Calculated properties

When the reaction Hf(PMe3)* + PMe3(g) → Hf(PMe3)2* at a top Hf atom (originally bonded to 5 F and 1 O) on a-HfO2 with an areal fluorine density of 6.7×10¹⁴ cm⁻² (cell area 1.19 nm²) is calculated with rev-vdW-DF2//r2SCAN+rVV10 (remark: not checked against measurements; a state may be metastable; crowded by its periodic images; one patch of a glass that a learned potential made; the surface is metastable, as it has a lower form), the reaction energy ΔE for taking up the ligand is -0.36 eV.
When the reaction Hf* + F* + Ga(NMe2)3(g) → Hf(NMe2)* + GaF(NMe2)2(g) at a top Hf atom (originally bonded to 6 F) on amorphous HfF4 (cell area 1.39 nm²) is calculated with HSE06-D3(BJ)//r2SCAN+rVV10 (remark: not checked against measurements; one site of one small amorphous model), the reaction energy ΔE for taking up the ligand is 0.04 eV.
When the reaction In(acac)2* + F* + Sn(acac)2(g) → In(acac)3* + SnF(acac)(g) at a top In atom (originally bonded to 6 F) on InF3(01-12) (1.17 nm² cell) is calculated with ωB97M-V//r2SCAN+rVV10 (remark: not checked against measurements; a state may be metastable; crowded by its periodic images), the reaction energy ΔE for taking up the ligand is 0.61 eV.
We ran ωB97M-V//r2SCAN+rVV10 on the reaction Zr* + F* + SiCl4(g) → ZrCl* + SiFCl3(g) at a top Zr atom (originally bonded to already come out onto the surface, 6.4 Å from its site, and has 6 F) on F-covered monoclinic ZrO2(-111), 18.0 F atoms/nm² (with surface reconstruction, 1.33 nm² surface cell) (remark: not checked against measurements; the surface has many rebuilt forms, and lower ones may exist; the surface is metastable, as it has a lower form) and found that its reaction energy ΔE for taking up the ligand is -0.29 eV.